Calculated properties

compound, symmetry, system, functional, remark, result
Nb4N3, I4/mmm, Ag migration by the interstitial mechanism, optB86b-vdW on r²SCAN geometries, not checked against measurements, "migration energy in the (001) plane 3.39 eV; upper limit on the migration energy for diffusion in all three dimensions 4.13 eV; formation energy of the highest transition state for Ag migration, referenced to bulk Ag 8.95 eV"
TiSi, "Pnma, #62", "palladium diffusion via vacancies, on the Ti site, paired with a V_Ti, axes b < c < a", DFT (r2SCAN), not checked against measurements; activation energies built on it missed their lab check, "E_m along [010] 3.28 eV; upper limit on the migration energy for diffusion in all three dimensions 3.72 eV; peak energy of the highest impurity–vacancy exchange step, measured from the most strongly bound impurity–vacancy pair 1.34 eV"